Calculated properties

Calculations on FePt2Zn [P4/mmm, No. 123] with SevenNet-0 (machine-learned potential) yield a formation energy of -0.27 eV per atom.
With OFR2, we obtain for a neutral Zn vacancy (next to 1 Ag, 1 Hf and 12 Zn) in HfAgZn14 [Amm2] (32-atom cell) a density of states within about 0.4 eV of the Fermi level of 0.316 states/eV per atom.
Calculations on the neutral point defect V_As (next to 6 Fe and 3 Ni) in FeNiAs [P31m, No. 157] (periodic cell with 27 atoms) with PBEsol+DMFT (remark: not the ground state) yield a largest lasting moment of a d shell in the paramagnet of 2.396 μB and a largest instantaneous moment of a d shell of 2.657 μB.
With DFT-PBEsol, we obtain for the neutral point defect Sn_Si (site 1 of 2) in ordered Sn0.6Si0.4 [Imma, No. 74] (periodic cell with 30 atoms) a density of states within about 0.4 eV of the Fermi level of 0.121 states/eV per atom.
With MVS, we obtain for a (001) slab of LaIr4Ge6 [I-42m, No. 121] (4.5 Å thick layer) a calculated band gap of 0.00 eV.
With DFT-PBEsol, we obtain for Zr4Ru3PtGe4 [Pm, No. 6] a volume of 16.5 Å³ per atom.
Calculations on LiMnZrS4 [Imma, No. 74] with PBEsol+DMFT yield a largest lasting moment of a d shell in the paramagnet of 4.052 μB and a largest instantaneous moment of a d shell of 4.168 μB.
With HISS, we obtain for a (101) thin film of TaAu (approximately 12 Å thick, {111} in cubic notation, with niobium replacing the outermost tantalum) a work function of 4.55 eV.
With optB86b-vdW, we obtain for the (10-10) surface of TiCu2 [P6/mmm] (3.6 Å film) a work function of 4.96 eV.
With BEEF-vdW, we obtain for a (110) slab of Ta5Mo3 [P4/mmm, No. 123] (11.4 Å thick layer) (remark: doubtful: it includes the strain energy of another functional's geometry) a surface energy of 2.69 J/m².
Calculations on the point defect Cd_Zn (site 2 of 2) in ordered Hg0.25Zn0.75Se [Pmn2_1, No. 31] (doped with 16.7% cadmium) with hybrid DFT (HSE06) yield a calculated widest gap near the Fermi level of 1.501 eV and a calculated gap between filled and empty levels of 1.501 eV.
Calculations on the point defect Si_Al in HfNb2Al2 [P4/mbm, No. 127] (1 out of 12) with HISS yield a density of states within about 0.4 eV of the Fermi level of 0.406 states/eV per atom.